{"formula": "Y₂VO₅", "sg": "C2/c", "xc": "r2SCAN+D3(BJ)", "enthalpy of formation [eV per atom]": -3.44}
{"formula": "Sc₂CF₂", "sg": "P-3m1", "xc": "DFT-LDA", "remark": "doubtful", "hole eff. mass (directional harmonic avg.) [m_0]": 1.068}
{"formula": "Sr2HgP2", "sg": "Cmc21", "xc": "PET-OMAD-S (machine-learned potential)", "bulk elastic modulus [GPa]": 45}
{"formula": "CaCu₂As₂", "sg": "P-3m1", "xc": "DFT-LDA", "N(E) within ~0.2 eV of EF [states/eV per atom]": 0.610}
{"formula": "Ag₄Al₃(100)", "sg": "Immm", "case": "7.6-Å-thick slab", "xc": "WC", "remark": "doubtful: it includes the strain energy of another functional's geometry", "E_surf [J/m^2]": 1.11}
{"formula": "CdO", "case": "film with its surfaces parallel to the (110) planes, thickness of about 11 Å, with substitution of the outermost Cd by Mg", "xc": "HSE03", "VBM depth below vacuum [eV]": 5.62}
{"formula": "ScZrZn2", "sg": "Fm-3m", "case": "neutral Zn-on-Sc antisite, 32-atom cell, from the pure elements", "xc": "MACE-MPA-0 (machine-learned potential)", "E_form [eV]": 0.64}
{"formula": "La₄NiGa₃", "sg": "Pmm2", "xc": "r2SCAN+rVV10", "N(E) within ~0.4 eV of EF [states/eV per atom]": 0.912}
{"formula": "Sc₆As₂S", "sg": "C2/m", "xc": "HSE06 hybrid DFT", "remark": "doubtful: it includes the strain energy of another functional's geometry", "enthalpy of formation [eV per atom]": -1.22}
{"formula": "PdNi₅(10-10)", "sg": "P-3m1", "case": "6.6-Å-thick slab", "xc": "vdW-DF2", "remark": "doubtful: it includes the strain energy of another functional's geometry", "E_surf [J/m^2]": 1.52}
{"formula": "ordered In₀.₂₅Al₀.₇₅Sb(010)", "sg": "Cm", "case": "8.9-Å-thick slab", "xc": "HSE12", "calculated minimum direct band gap [eV]": 1.958}
{"formula": "CsRbPtC2", "sg": "P3m1", "case": "neutral Cs-on-Rb antisite, 30-atom cell", "xc": "GGA-PBEsol", "calculated largest energy gap near the Fermi level [eV]": 1.198, "calculated E_gap (HOMO-LUMO) [eV]": 1.198}
{"formula": "Cu₃N", "sg": "Pm-3m", "xc": "HSEsol", "calculated largest energy gap near the Fermi level [eV]": 0.856, "calculated E_gap (HOMO-LUMO) [eV]": 0.856, "observed": "optical gap 1.92 eV (anti-ReO3, UV-vis absorption)"}
{"formula": "Pd₂Al(100)", "sg": "I4/mmm", "case": "13.2-Å-thick slab", "xc": "HISS", "calculated VBM–CBM gap [eV]": 0.00}
{"formula": "Ca6ZnGa", "sg": "I4/mmm", "case": "neutral Zn vacancy, 32-atom cell", "xc": "HSE06 hybrid DFT", "N(E) within ~0.4 eV of EF [states/eV per atom]": 0.652}
{"formula": "TiZnGa", "sg": "P63/mmc", "case": "Cd substituting for Zn, 25% Cd", "xc": "r2SCAN meta-GGA", "remark": "doubtful: the average over energy may be far from the value at the Fermi level itself, and can even change the other way", "N(E) within ~0.4 eV of EF [states/eV per atom]": 0.455}